First-principles data

With HISS, we obtain for the (10-10) surface of Gd-Au-Sn compound GdAuSn (space group No. 186) (film 12.1 angstroms in thickness) a work function of 4.86 eV.
Calculations on the (110) surface of AgSn<sub>4</sub>Se<sub>5</sub> (silver tin selenide) (space group No. 87) (film 6.5 angstroms in thickness) with r2SCAN+SOC yield a calculated band gap of 0.00 eV.
Calculations on Mn-site vanadium in Sc-Hf-Mn compound ScHfMn<sub>4</sub> (space group No. 216) (1 of 16 replaced) with DFT-PBEsol yield a substitution energy of 0.04 eV.
Calculations on the (100) surface of BaCa<sub>4</sub>Te<sub>5</sub> (barium calcium telluride) (space group No. 12) (film 13.1 angstroms in thickness) with DFT (r2SCAN) yield a surface energy of 0.70 J/m².